LDA predicts that neutral antisite Al on the Ir sublattice in IrRh₂Al₃ (Cmmm, #65) (24 atoms per supercell) has an average outward relaxation of the first-neighbor shell around the defect of 0.072 Å and a largest atomic shift in the host crystal of 0.093 Å. PBEsol predicts that a neutral Ge vacancy (next to 3 Ge and 1 Si) in ordered Ge₀.₁₈₇₅Si₀.₈₁₂₅ (Cm, #8) (32 atoms per supercell) has an average outward relaxation of the first-neighbor shell around the defect of -0.216 Å and a largest atomic shift in the host crystal of 0.429 Å. PBE predicts that neutral antisite Nb on the Ta sublattice in ordered Ta₀.₅Nb₀.₅Co₃ (P4/mmm, #123) (32 atoms per supercell) has an average outward relaxation of the first-neighbor shell around the defect of -0.002 Å and a largest atomic shift in the host crystal of 0.002 Å. r2SCAN predicts that a neutral Au-on-Ge antisite (site 2 of 2) in K3AuGe4 (Pmmn) (32-atom cell) has an average outward relaxation of the first-neighbor shell around the defect of -0.006 Å and a largest atomic shift in the host crystal of 0.257 Å. PBE gives a neutral Ti vacancy in rutile titanium dioxide (24 atoms per supercell) an average outward relaxation of the first-neighbor shell around the defect of 0.177 Å and a largest atomic shift in the host crystal of 0.429 Å. PBE gives neutral antisite Si on the N sublattice (next to 3 Si) in ordered Ge₀.₅Si₂.₅N₄ (I4̄, #82) (28 atoms per supercell) an average outward relaxation of the first-neighbor shell around the defect of 0.347 Å and a largest atomic shift in the host crystal of 0.490 Å. PBE predicts that neutral antisite As on the In sublattice (next to 1 As and 3 P) in ordered InP₀.₅As₀.₅ (R3m, #160) (28 atoms per supercell) has an average outward relaxation of the first-neighbor shell around the defect of -0.027 Å and a largest atomic shift in the host crystal of 0.065 Å. PBE predicts that a neutral Zr vacancy (site 2 of 2) in Zr2GeSiO8 (Cmm2) (24-atom cell) has an average outward relaxation of the first-neighbor shell around the defect of 0.118 Å and a largest atomic shift in the host crystal of 0.164 Å. r2SCAN gives a neutral Pt vacancy in RuPt (P6̄m2, #187) (36 atoms per supercell) an average outward relaxation of the first-neighbor shell around the defect of -0.073 Å and a largest atomic shift in the host crystal of 0.094 Å. r2SCAN gives a neutral Se vacancy in SnGeSeTe (R3m) (28-atom cell) an average outward relaxation of the first-neighbor shell around the defect of -0.101 Å and a largest atomic shift in the host crystal of 0.179 Å. PBEsol gives neutral antisite Ge on the Si sublattice (next to 2 Ge and 2 Si) in GeSi₂ (C2/m, #12) (36-atom supercell under -3% (001) biaxial strain ({311} of the parent cubic lattice)) an average outward relaxation of the first-neighbor shell around the defect of 0.038 Å and a largest atomic shift in the host crystal of 0.044 Å. rev-vdW-DF2 gives a neutral Ga-on-Se antisite in Ga4SeS3 (P3m1) (under -0.8% of biaxial strain in the (0001) plane, 32-atom cell) an average outward relaxation of the first-neighbor shell around the defect of -0.090 Å and a largest atomic shift in the host crystal of 0.181 Å. r2SCAN predicts that neutral antisite Ge on the Si sublattice (next to 1 Ge and 3 Si) in ordered Sn₀.₃Ge₀.₄Si₀.₃ (Cm, #8) (30 atoms per supercell) has an average outward relaxation of the first-neighbor shell around the defect of 0.045 Å and a largest atomic shift in the host crystal of 0.047 Å. PBE predicts that a neutral O vacancy (site 4 of 8) in ordered Mg₀.₂₅Zn₀.₇₅O (Cm, #8) (32 atoms per supercell) has an average outward relaxation of the first-neighbor shell around the defect of -0.090 Å and a largest atomic shift in the host crystal of 0.157 Å. r2SCAN predicts that a neutral P vacancy (site 3 of 6) in Al₅InGa₂P₆As₂ (P1, #1) (32 atoms per supercell) has an average outward relaxation of the first-neighbor shell around the defect of 0.018 Å and a largest atomic shift in the host crystal of 1.005 Å. LDA gives a neutral In vacancy in InGaO3 (R3c) (40-atom cell) an average outward relaxation of the first-neighbor shell around the defect of 0.139 Å and a largest atomic shift in the host crystal of 0.232 Å.